Computed values

Calculations on an O vacancy with added H and F near the interface of Si4O5N2 on Si(001) (0.3 Å into the amorphous Si4O5N2 from interface 1) with HSE06 (remark: one site in one model; one charge is only metastable; its depth differs with its charge; this method missed its lab check) yield a thermodynamic charge-state transition energy (+2/+1) from the top of the silicon valence band of -0.25 eV, a thermodynamic charge-state transition energy (+2/0) from the top of the silicon valence band of -0.75 eV and a thermodynamic charge-state transition energy (+1/0) from the top of the silicon valence band of -1.24 eV.
With LAK on r²SCAN geometries, we obtain for a Ga atom (neighbours O at 1.79, 1.83, 1.86 and 1.94 Å; nearest metal Ga at 2.89 Å; 1.94 Å from the defect) at an O vacancy (charge +2; the missing O was bonded to 3 Ga; nearest metals Ga at 1.9 Å, Ga at 2.1 Å, Ga at 2.4 Å, Ga at 3.5 Å and Ga at 3.5 Å) in amorphous Ga2O3 (remark: such values missed their lab check; a learned potential made the glass) a C_Q(⁷¹Ga) of 24.6 MHz and a quadrupolar asymmetry of 0.52.
With RPBE//rev-vdW-DF2, we obtain for atomic Al adsorbed on Ru(0001) precovered with 13.2 Al per nm² (1.59 nm² cell) (remark: the same calculation in rev-vdW-DF2 missed its lab check on clean surfaces; the surface itself rearranges; the search may have missed a lower arrangement of the layer) a formation energy relative to Al(s) of -0.62 eV.
With HSE06-D3(BJ)//r²SCAN+rVV10, we obtain for the etch step H2O2(g) → H2O (near the surface, with no covalent bond to it) + O (on a further Ge and a further Si), with the surface's Ge-Si parted (the first reaction of H2O2 near the Ge-Si dimer bond of (*Ge)(*Si)(*SiH)GeH) on Si₀.₅Ge₀.₅(100)(2×1) with two H per dimer (one on each atom) (at a site with one Ge that starts bonded to H at 1.54, Si at 2.40, Si at 2.46 and Ge at 2.44 Å, 1.22 nm² cell) (remark: not checked against measurements; one random arrangement of the alloy) an energy of reaction (infinitely separated reactants to product) of -4.55 eV.
With r²SCAN molecular dynamics, we obtain for the recoil ejection of Ga(OH) from the surface of GaAs(110), with one OH on each top Ga and one H on each top As (kick along the outward normal to the group Ga(OH) as a whole, which has 3 Ga-As bonds to the surface and whose Ga lies 1.94 Å below the highest atom, 1.35 nm² cell at 0 K) (remark: not checked against measurements) an estimated kinetic energy of outward center-of-mass motion of escaped Ga(OH) for a recoil of 7.869 eV of 2.19 eV.
Calculations on a shorted capacitor of tetragonal (P42/nmc) HfO2 (100) between Ir(110) electrodes (8 cation planes thick, clamped to the polar phase's lattice, pseudocubic indices, fourfold axis in the plane along the polar phase's long axis, fcc Ir strained to fit the film, abrupt single-domain model) with TASK on r²SCAN+rVV10 geometries (remark: not checked against measurements) yield an electric field across the film thickness (magnitude) of 0.2 MV/cm.
With r2SCAN, we obtain for S substituting for C next to a vacancy on the C sublattice (SC–VC) in 4H-SiC (on the hexagonal site of C and the quasi-cubic site of C, net spin 1 μB at charge +3 and 0 μB at charge +2) (remark: the pair isn't bound at some charges; this method missed its lab check) a charge-state transition level (3+/2+) referenced to the VBM of 0.26 eV and a charge-state transition level (3+/2+) under the CBM of 2.35 eV.
With r2SCAN, we obtain for an O atom (bonded to 3 In and 1 Ga; 2.77 Å from the defect) at an O vacancy holding one H (charge +1; as H on metal; the missing O was bonded to 2 Ga; nearest metals Ga at 1.8 Å, Ga at 2.0 Å, Ga at 2.7 Å, In at 3.3 Å and In at 3.6 Å) in amorphous In-Ga-O with In:Ga = 1:2 (remark: not checked against measurements; a learned potential made the glass; without the cell's charged background, about 0.2 eV higher per unit of positive charge; with the core hole its sign may differ) an initial-state oxygen 1s core-electron binding energy minus its mean value in the film without defects of 0.68 eV and a change in the atom's initial-state O 1s binding energy on introducing the defect of 0.10 eV.
Calculations on a Cl atom (bonded to Nb; Cl-Nb 2.31 Å) of intact adsorbed NbCl5 on a-HfO₂ (6.7 OH/nm²) (coverage 0.84 per nm²) with PBEsol ΔSCF on r²SCAN+rVV10 geometries (remark: not checked against measurements; one small patch, and a learned potential made the glass; a bond of the surface opens) yield a Cl 2p3/2 BE shift from the 5-atom average of Cl bonded to Nb in gas-phase NbCl₅ of -2.27 eV.
Calculations on a Ga atom (bonded to 4 O; 2.50 Å from the defect) at interstitial H (charge -1; as a hydroxyl; nearest metals Ga at 2.5 Å, Ga at 2.5 Å, Ga at 2.5 Å, Zn at 2.6 Å and Ga at 3.2 Å) in amorphous Ga-Zn-O with Ga:Zn = 5:1 with r2SCAN (remark: not checked against measurements; a learned potential made the glass; metals trap two of the electrons; without the cell's charged background, about 0.2 eV higher per unit of positive charge; with the core hole its sign may differ) yield an initial-state gallium 1s core-electron binding energy minus its mean value in the film without defects of -0.15 eV and a change in the atom's initial-state Ga 1s binding energy on introducing the defect of -0.19 eV.
Calculations on acid hydrolysis of the Hf–O bond in the HfO₂ cluster model Hf(OH)F₂-OHf(OH)₃ by aqueous H₃O⁺ (3 further explicit waters, etchant at 1 mol/L, hydrolysis) with B3LYP-D4/C-PCM (remark: this method missed its lab check; the metal has fewer neighbors than in many solids, so may react far more easily than its film; the metal may hold too few waters; ωB97M-V's barriers on metals are below measured ones; forms with a further bridge, which can be much lower, were left out) yield a Gibbs free energy at 25 °C of the upper point relative to the lower point (points taken from the ωB97M-V barrier) of 57.8 kJ/mol.
Calculations on acetylacetonate release Zn(C₂H₅)(acac)* → Zn(C₂H₅)* + acac* on cobalt (0001) (acac: acetylacetonate) with harmonic transition-state theory on optB88-vdW//rev-vdW-DF2 (remark: the same calculation in rev-vdW-DF2 missed its lab check on barriers; a bond is so stretched that an adsorbate may be little more than its pieces; the path may not begin at the reactant's pose; no saddle, as the path falls straight to the products) yield a log10(k_f/s⁻¹) at 200 °C of 12.8, a log10(k_f/s⁻¹) at 300 °C of 12.7 and a log10(k_f/s⁻¹) at 400 °C of 12.6.